DFT results

r2SCAN meta-GGA gives the (100) surface of Ba4ZnO (Cmcm) a surface energy of 0.30 J/m².
r2SCAN meta-GGA predicts that Ti2AgN (P-3m1) has a formation energy of -1.02 eV per atom.
r2SCAN meta-GGA gives PdTe$_8$Ti$_4$ (P$\bar{3}$m1, no. 164) a density of 6.43 g/cm³, a cohesive energy of 3.92 eV/atom and a states at Fermi level of 0.412 per eV per atom.
r2SCAN meta-GGA predicts that Ba$_4$Hf$_4$O$_{13}$ (Immm, no. 71) has a volume of 14.2 Å³ per atom.
r2SCAN meta-GGA predicts that AlCMo$_2$ (P$\bar{6}$m2, no. 187) has a shear modulus of 110 GPa and a Young's modulus of 282 GPa.
r2SCAN meta-GGA gives In$_2$Ni$_4$O$_{12}$RhSb (R3, no. 146) an energy above competing phases of 79 meV/atom and a states at Fermi level of 0.19 per eV per atom.
r2SCAN meta-GGA gives a (104) slab of Co$_2$FeTi (P4/mmm, no. 123) a surface energy of 2.46 J/m².
r2SCAN+rVV10 gives La16RuBi11Te4 (I4/mmm) (remark: the magnetic order is undecided) a largest atomic moment of 0.07 μB, a magnetisation of 0.01 T and a size of the spin polarisation at Fermi level of 27 %.
r2SCAN meta-GGA gives Cu$_2$Rb$_2$STe (Pmmn, no. 59) a net magnetic moment of 0.00 μB per atom.
Measurements on YbS (Fm-3m) find a formation enthalpy of -97.9 kcal/mol (298 K). r2SCAN+rVV10 gives rock-salt YbS (Fm-3m) a formation energy of -2.51 eV per atom.
HSE06 hybrid DFT predicts that Bi$_{16}$Ge$_3$O$_{49}$Si$_9$ (P1, no. 1) has a calculated band gap of 4.96 eV.
r2SCAN meta-GGA predicts that a (001) slab of AlOs$_4$SbTi$_2$ (P4/mmm, no. 123) has a work function of 3.80 eV.